Computed values

Calculations on SrAg₄Si₂ [Cmmm] with r2SCAN yield a bulk modulus B of 82 GPa.
With r2SCAN, we obtain for Lu₃PtAu₂In₃ [P6̄2m] a bulk modulus B of 106 GPa.
With r2SCAN, we obtain for double perovskite Cs₂NaBiF₆ a bulk modulus B of 37 GPa.
With r²SCAN+rVV10, we obtain for LiAgCu₂O₄ [C2/m] a bulk modulus B of 87 GPa.
Calculations on Ta₂Al₃C₄ [P6₃/mmc] with PBE yield a bulk modulus B of 213 GPa.
With r2SCAN, we obtain for GdNiIr₄ [P6₃/mmc] a bulk modulus B of 238 GPa.
With r²SCAN+rVV10, we obtain for Sm₂MgN₄S [P4/nmm] a bulk modulus B of 42 GPa.
With r2SCAN, we obtain for TiTa₂VC₄ [I4/mmm] a bulk modulus B of 300 GPa.
Calculations on LiAlB₄ [P6/mmm] with r2SCAN yield a bulk modulus B of 137 GPa.
With r2SCAN, we obtain for Gd₂PdPt₃Ge₄ [P4̄m2] a bulk modulus B of 140 GPa.
With r2SCAN, we obtain for GdMgAg₂ [Fm3̄m] a bulk modulus B of 68 GPa.
With r2SCAN, we obtain for Pa₂VS₅ [C2/c] a bulk modulus B of 84 GPa.
Calculations on GdNi4Au [F-43m] with r2SCAN yield a bulk modulus B of 157 GPa.
With r2SCAN, we obtain for PbSnAs2 [P3m1] a bulk modulus B of 33 GPa.
With r2SCAN, we obtain for GaTiTe [I4/mmm] a bulk modulus B of 87 GPa.
With r2SCAN, we obtain for stannite-type Cu₂ZnSnSe₄ a bulk modulus B of 64 GPa.
Calculations on Tl₄HgSe₃ [Ibam] with r²SCAN+rVV10 yield a bulk modulus B of 30 GPa.
Calculations on Co₃NiB₂ [Fmm2] with r2SCAN yield a bulk modulus B of 265 GPa.
Calculations on Al₃CrO₆ [R3̄c] with r²SCAN+U yield a bulk modulus B of 251 GPa.
With r2SCAN, we obtain for Nd₂ZnGa [Fm3̄m] a bulk modulus B of 59 GPa.
Calculations on NaU₃O₈ [R3̄] with r²SCAN+U yield a bulk modulus B of 119 GPa.
Calculations on Ce₃B₂N₄ [Immm] (no spin) with r2SCAN yield a bulk modulus B of 164 GPa.
With r2SCAN, we obtain for Y₃Ni₂ [C2/m] a bulk modulus B of 61 GPa.
With r2SCAN, we obtain for M-YTaO₄ a bulk modulus B of 163 GPa.
Calculations on SrHgO₂ [R3̄m] with r2SCAN yield a bulk modulus B of 63 GPa.
Calculations on BaAl₂O₄ [Imm2] with r2SCAN yield a bulk modulus B of 87 GPa.
With r2SCAN, we obtain for ZrOsTe [F4̄3m] a bulk modulus B of 161 GPa.
With r2SCAN, we obtain for IrPb [P6/mmm] a bulk modulus B of 144 GPa.
With r2SCAN, we obtain for UIn₃ [Pm3̄m] a bulk modulus B of 69 GPa.
With r2SCAN, we obtain for BeSi₂P₂ [I4₁/amd] a bulk modulus B of 99 GPa.
With r²SCAN+U, we obtain for CaCo₂O₄ [P2/m] (no spin) a bulk modulus B of 165 GPa.
Calculations on La₅Au₆In₇ [Amm2] with r2SCAN yield a bulk modulus B of 77 GPa.